crystal & symmetry & case & functional & result \\
\hline
HgRhF6 & R-3 & - & DFT-r2SCAN & magnetic moment 0.00 μB per atom \\
SrHfGeO$_5$ & C2/c & T = 300 K & DFT-r2SCAN & upper cut-off frequency enclosing 50% of the integrated spectral thermal conductivity κ(ω) for 100 nm grains 87 cm-1; upper cut-off frequency enclosing 90% of the integrated spectral thermal conductivity κ(ω) for 100 nm grains 429 cm-1 \\
Ag$_2$HgSiSe$_2$S$_2$ & C2 & - & HSE06+SOC & 900 K intrinsic carrier concentration 2e+16 cm⁻³ \\
Sr$_4$AlRuO$_8$ & Cmmm & - & DFT-r2SCAN & heat of formation -2.76 eV per atom \\